At the HISS level, an Al dopant on a Ga site (next to 1 Ga, 1 S and 2 Te) in a sheet of Ga3TeSeS (with 16.7% aluminum) (remark: doubtful) shows an ionisation energy of 6.1 eV.
At the HSE06 level, orthorhombic ordered Hg0.5Zn0.5Te (100) (space group Pmn2_1) (t_film = 4.4 Å) shows an ionisation energy of 5.7 eV.
According to optB88-vdW, rhombohedral ordered Ga0.75Al0.25N (11-20) (space group R3m) (t_film = 4.7 Å) has an ionisation energy of 5.5 eV.
According to r²SCAN+rVV10+SOC, monoclinic yttrium copper oxide Y2Cu2O5 (010) (space group C2/m) (t_film = 3.9 Å) has an ionisation energy of 4.8 eV.
According to r²SCAN+D4, the (010) surface of InAl2P3 (space group Cc) (17.8 Å film) has an ionisation energy of 5.8 eV.
According to PBEsol, the (110) surface of NH4At (space group P-43m) (6.2 Å film) has an ionisation energy of 5.0 eV.
According to HSE06, monoclinic scandium gallium aluminum nitride Sc2Ga3AlN6 (100) (space group C2/m) (t_film = 4.5 Å) has an ionisation energy of 3.5 eV.
According to r2SCAN, a (111)-oriented film of cesium thorium iodide Cs2ThI6 (≈14-Å-thick layer with the outermost I substituted by Cl, indices in the ordered crystal's lattice basis) has an ionisation energy of 5.8 eV.